DFT results

Task: estimate the harmonic transition-state theory on rev-vdW-DF2 result for the reaction MoH2(cyclo[C(CHCH3)CHCHCHCH])(EtCp)* → MoH2(EtCp)* + cyclo[C(CHCH3)CHCHCHCH]* on Mo(110) (remark: this method missed its lab check on barriers; an adsorbate's ring lies on the surface, and has nearly left its metal).
Answer: log10 of the forward rate constant in s⁻¹ (200 °C) 10.4, log10 of the forward rate constant in s⁻¹ (300 °C) 10.9 and log10 of the forward rate constant in s⁻¹ (400 °C) 11.2

Q: What does harmonic transition-state theory on r2SCAN+rVV10//rev-vdW-DF2 give for the formation of 2 H* from surface-bound H2 on the (211) facet of Rh with 2.2 Cp rings per nm² already adsorbed (supercell area of 1.78 nm²) (remark: the same calculation in rev-vdW-DF2 missed its lab check on clean surfaces' barriers; the layer rearranges into a higher form than its reference, and a lower one may exist; it may split as it lands; the slab's lower magnetic state isn't used)?
A: The log10 of the forward rate constant in s⁻¹ (200 °C) is 13.0, the log10 of the forward rate constant in s⁻¹ (300 °C) is 13.1 and the log10 of the forward rate constant in s⁻¹ (400 °C) is 13.1.

Q: What does harmonic transition-state theory on RPBE//rev-vdW-DF2 give for the conversion of adsorbed CH3CH(CH3)OH to adsorbed CH3CH(CH3)O plus adsorbed hydrogen on Ru(0001) covered beforehand by 1.3 COD per nm² (1.59 nm² cell, cod: 1,5-cyclooctadiene) (remark: may be too fast, as any rise to the separated fragments isn't counted; the reactant is unbound in this method, so this means little)?
A: The log10 of the forward rate constant in s⁻¹ (200 °C) is 7.9, the log10 of the forward rate constant in s⁻¹ (300 °C) is 8.8 and the log10 of the forward rate constant in s⁻¹ (400 °C) is 9.4.

Task: estimate the harmonic transition-state theory on rev-vdW-DF2 result for the reaction Ir(cod)(Cp)* → Ir(cyclo[CCH2CH2CHCHCH2CH2CH])(Cp)* + H* on Ir(111) precovered with 5.6 NH per nm² (1.61 nm² cell, cod: 1,5-cyclooctadiene) (remark: this method missed its lab check on clean surfaces' barriers; the layer has a lower arrangement that the search missed; the layer rearranges into a higher form than its reference, and a lower one may exist; the search may have missed a lower arrangement of the layer; may be too fast, as any rise to the separated fragments isn't counted).
Answer: log10 of the forward rate constant in s⁻¹ (200 °C) 0.1, log10 of the forward rate constant in s⁻¹ (300 °C) 2.3, log10 of the forward rate constant in s⁻¹ (400 °C) 3.9 and log10 of the reaction probability per collision from the gas (300 °C, if the layer doesn't block it) -7.0

Q: What does harmonic transition-state theory on rev-vdW-DF2 give for dissociation of adsorbed Al(CH3O)(CH3) into adsorbed Al(CH3O) and CH3 on the Al-terminated (110) surface of D0₂₃ ZrAl3 (remark: this method missed its lab check on barriers)?
A: The log10 of the forward rate constant in s⁻¹ (200 °C) is 3.3, the log10 of the forward rate constant in s⁻¹ (300 °C) is 5.0, the log10 of the forward rate constant in s⁻¹ (400 °C) is 6.2 and the log10 of the backward rate constant in s⁻¹ (300 °C, per site at unit coverages) is 11.7.

Q: What does harmonic transition-state theory on r2SCAN+rVV10//rev-vdW-DF2 give for dissociation of adsorbed CH2CCH2 into CH2CCH* and H* on Al-terminated NiAl(100) (remark: the same calculation in rev-vdW-DF2 missed its lab check on barriers)?
A: The log10 of the forward rate constant in s⁻¹ (200 °C) is 2.7, the log10 of the forward rate constant in s⁻¹ (300 °C) is 4.5, the log10 of the forward rate constant in s⁻¹ (400 °C) is 5.8, the log10 of the backward rate constant in s⁻¹ (300 °C, per site at unit coverages) is 1.9 and the log10 of the reaction probability per collision from the gas (300 °C) is 0.0.

Q: What does harmonic transition-state theory on optB88-vdW//rev-vdW-DF2 give for *Al(CH3)F → *Al(CH3) + *F on the Al/Ru-terminated RuAl(110) facet (remark: the same calculation in rev-vdW-DF2 missed its lab check on barriers)?
A: The log10 of the forward rate constant in s⁻¹ (200 °C) is 9.1, the log10 of the forward rate constant in s⁻¹ (300 °C) is 10.0, the log10 of the forward rate constant in s⁻¹ (400 °C) is 10.6 and the log10 of the backward rate constant in s⁻¹ (300 °C, per site at unit coverages) is 13.1.

Q: What does harmonic transition-state theory on optB88-vdW//rev-vdW-DF2 give for C2 dissociation (C2* → 2 C*) on the Al termination of Ni2Al3(10-11) (remark: the same calculation in rev-vdW-DF2 missed its lab check on barriers; the saddle has no imaginary mode on a rigid slab; a much lower path may exist)?
A: The log10 of the forward rate constant in s⁻¹ (200 °C) is -8.4, the log10 of the forward rate constant in s⁻¹ (300 °C) is -4.7, the log10 of the forward rate constant in s⁻¹ (400 °C) is -2.1 and the log10 of the backward rate constant in s⁻¹ (300 °C, per site at unit coverages) is -15.9.